DFT results

Task: estimate the r2SCAN + spin-orbit coupling result for MoFe4Al3 (P4/mmm).
Answer: orbital moments (spins along c, Fe) 0.054 μB and orbital moments (spins along [1 −1 0], Fe) 0.060 μB

Q: What does r2SCAN meta-GGA give for BaMgF4 (Cmc2_1)?
A: The thermal pressure at 300 K (a) is 3.9 MPa/K, the thermal pressure at 300 K (b) is 2.7 MPa/K and the thermal pressure at 300 K (c) is 3.0 MPa/K.

Task: estimate the r2SCAN meta-GGA result for RuRhAl2 (Fm-3m).
Answer: lowest plasmon 19.90 eV

Q: What does r2SCAN meta-GGA give for the 193Ir Mössbauer spectrum of MgTaNiIr (F-43m)?
A: The quadrupole splitting (Ir) is 0.16 mm/s, the field gradient Vzz (Ir) is 1.05 ×10²¹ V/m² and the field gradient's asymmetry (Ir) is 0.00.

Q: What does r2SCAN meta-GGA give for Ni4B3 (Pnma)?
A: The width of hyperbolic range is 0.00 eV.

Q: What does r2SCAN meta-GGA give for Ca2PtAl3 (P6_3/mmc)?
A: The field gradient Vzz (Pt) is -3.48 ×10²¹ V/m² and the field gradient's asymmetry (Pt) is 0.00.

Q: What does r2SCAN meta-GGA give for Ba2IrAuGe (P4/nmm)?
A: The quadrupole coupling size (Au) is 325 MHz and the highest NQR line (Au) is 162 MHz.

Task: estimate the r2SCAN with HSE06 band edges result for Mo on V's site in Sr2VN3 (C2/c) (in the growth that favours it most) (remark: further charges may be stable).
Answer: formation energy with Fermi level in mid gap -0.53 eV

Task: estimate the r2SCAN + spin-orbit coupling result for SrNi2Rh3 (P6/mmm).
Answer: orbital moments (spins along c, Ni) 0.027 μB and orbital moments (spins along a, Ni) 0.026 μB

Task: estimate the r2SCAN+rVV10 with HSE06 band edges result for a film of rhombohedral Sb2TeSe2(0001) on monoclinic As2Te3(001) (remark: this method missed its lab check).
Answer: conduction offset (film less substrate) -0.53 eV

Task: estimate the r2SCAN + spin-orbit coupling result for TaFeGa (P-62m).
Answer: magnetic anisotropy constant -1.06 MJ/m³ and magnetic anisotropy energy -0.28 meV per magnetic atom

Task: estimate the HSE06 hybrid DFT result for the Cu_i defect in MgO (Fm-3m) (remark: further charges may be stable).
Answer: transition level above valence band (+2/+1) 1.00 eV and transition level below conduction band (+2/+1) 5.54 eV

Task: estimate the r2SCAN+rVV10 result for MgHg2Te3 (Cc).
Answer: rms displacement along one axis at 298 K (Mg) 0.154 Å, rms displacement along one axis at 298 K (Hg) 0.202 Å and rms displacement along one axis at 298 K (Te) 0.150 Å

Q: What does r2SCAN + spin-orbit coupling give for MgOs3B4 (Cmcm) (remark: The undoped crystal's own electrons and holes change the coefficient by 10 μV/K or more up to 10²¹ per cm³ at 300 K, up to 10²¹ at 600 K and up to 10²¹ at 900 K, and the second set's often at heavier doping and lower temperature too. Those values, of which some even have their sign reversed, hang on the overlap, and on giving electrons and holes the same relaxation time. r2SCAN can close a real gap. HSE06 gives these bands no gap)?
A: The undoped Seebeck coefficient (c, 900 K) is 3 μV/K.

Q: What does r2SCAN meta-GGA give for Ir-193 Mossbauer data on Zr2TiIr2In3 (Amm2)?
A: The quadrupole splitting (Ir) is 3.39 mm/s, the field gradient Vzz (Ir) is 21.8 ×10²¹ V/m² and the field gradient's asymmetry (Ir) is 0.23.

Task: estimate the r2SCAN meta-GGA result for LiGdPt4 (F-43m).
Answer: field gradient Vzz (Pt) -24.8 ×10²¹ V/m² and field gradient's asymmetry (Pt) 0.00

Task: estimate the r2SCAN meta-GGA result for CaYAuSi3 (Fmmm).
Answer: field gradient Vzz (Au) 14.9 ×10²¹ V/m², field gradient's asymmetry (Au) 0.12, quadrupole coupling size (Au) 197 MHz and highest NQR line (Au) 98.5 MHz

Q: What does HSE06 hybrid DFT give for Al_Si-La_Hf in zircon-type HfSiO4 (remark: Al_Si–La_Hf can rearrange into a lower defect)?
A: The binding energy (positive if they attract) (Al_Si(0) + La_Hf(0) → Al_Si–La_Hf(0)) is 0.22 eV.

Q: What does r2SCAN+rVV10 give for Na2BiCl6 (C2/m)?
A: The energy of formation is -1.47 eV/atom.

Q: What does HSE06 hybrid DFT give for C_N-O_N in β-Si3N4 (remark: the host may rearrange around C_N–O_N(-2); C_N–O_N(-1) is lower with its parts further apart)?
A: The metastable transition level above valence band (-1/-2) is 4.20 eV and the metastable transition level below conduction band (-1/-2) is 1.57 eV.

Task: estimate the r2SCAN + spin-orbit coupling result for Ag3(PF6)F2 (C222) (remark: The holes are so heavy that they may hop rather than move in bands, which the calculation assumes).
Answer: undoped conductivity over relaxation time (900 K) 0.00018 ×10¹⁸ per Ω m s

Q: What does r2SCAN + spin-orbit coupling give for SrMnRuAs2 (I-4m2)?
A: The orbital moments (spins along [−0.05 0 1], Mn) is 0.028 μB, the orbital moments (spins along [−0.05 0 1], As) is 0.004 μB and the orbital moments (spins along b, Mn) is 0.024 μB.

Q: What does r2SCAN+rVV10 give for Ag2In2Te3Se (C2)?
A: The rms displacement along one axis at 0 K (Ag) is 0.056 Å, the rms displacement along one axis at 0 K (In) is 0.045 Å, the rms displacement along one axis at 0 K (Te) is 0.044 Å and the rms displacement along one axis at 0 K (Se) is 0.047 Å.

Q: What does r2SCAN with HSE06 band edges give for Co on Ca's site in CaSeO4 (I41/a) (remark: further charges may be stable)?
A: The transition level below conduction band (-2/-3) is 0.27 eV.

Task: estimate the r2SCAN with HSE06 band edges result for interstitial O in SrZrO3 (Pnma) (in the growth that favours it most).
Answer: formation energy with Fermi level at valence band top (charge +2) 0.78 eV

Q: What does r2SCAN+rVV10 give for C7H6AuCl3N2 (Cc)?
A: The field gradient Vzz (Au) is 7.60 ×10²¹ V/m², the field gradient's asymmetry (Au) is 0.46, the quadrupole coupling size (Au) is 101 MHz and the highest NQR line (Au) is 52.0 MHz.

Task: estimate the r2SCAN with HSE06 band edges result for the Cl_O defect in BaGe2O5 (Cmce) (site 8e at 0.25 0.25 0.25, in the growth that favours it most).
Answer: formation energy with Fermi level in mid gap 1.44 eV

Q: What does r2SCAN+rVV10 give for Ba2InGaS5 (Cmc2_1)?
A: The rms displacement at 298 K (Ga, a) is 0.105 Å, the rms displacement at 298 K (Ga, b) is 0.106 Å, the rms displacement at 298 K (Ga, c) is 0.111 Å, the rms displacement at 298 K (S, a) is 0.103 Å, the rms displacement at 298 K (S, b) is 0.123 Å and the rms displacement at 298 K (S, c) is 0.108 Å.

Task: estimate the HSE06 + spin-orbit coupling result for electron carriers in Ba3Ca2Si2N6 (C2/c).
Answer: highest power factor over relaxation time (900 K) 14 ×10¹⁰ W/(m K² s)

Q: What does HSE06 with a spin-orbit shift give for monolayer Bi2Te2S stacked on monolayer ZrS3?
A: The calculated lower sheet's gap is 2.013 eV and the calculated upper sheet's gap is 0.576 eV.

Q: What does r2SCAN meta-GGA give for the 193Ir Mössbauer spectrum of RbPuIrO6 (C2/m)?
A: The quadrupole splitting (Ir) is -2.01 mm/s, the field gradient Vzz (Ir) is -12.1 ×10²¹ V/m² and the field gradient's asymmetry (Ir) is 0.68.

Task: estimate the r2SCAN + spin-orbit coupling result for La2MnIr3 (R-3m).
Answer: orbital moments (spins along [0.85 −0.85 1], La) 0.002 μB, orbital moments (spins along [0.85 −0.85 1], Mn) 0.024 μB, orbital moments (spins along [0.85 −0.85 1], Ir) -0.005 μB, orbital moments (spins along [1 −1 −0.53], La) -0.013 μB, orbital moments (spins along [1 −1 −0.53], Mn) 0.053 μB and orbital moments (spins along [1 −1 −0.53], Ir) 0.009 μB